| compound | system | method | remark | energy of the activated complex relative to the reactant in the gas phase [eV] |
|---|---|---|---|---|
| HBr* → Br* + H* on Br-precovered Mo(110) (3.6 Br atoms/nm²) | 1.12 nm² of surface per periodic cell | RPBE//rev-vdW-DF2 | any barrier to entering the layer is left out; the saddle is mainly another motion than the bond's breaking | 0.17 |
| reaction Ru(EtCp)(dmpd)* → Ru(cyclo[C(CHCH3)CHCHCHCH])(dmpd)* + H* on Ru(0001) precovered with 1.3 (EtCp) per nm² | 1.59 nm² cell, dmpd: 2,4-dimethylpentadienyl | r2SCAN+rVV10//rev-vdW-DF2 | the same calculation in rev-vdW-DF2 missed its lab check on clean surfaces' barriers; any barrier to entering the layer is left out | -1.07 |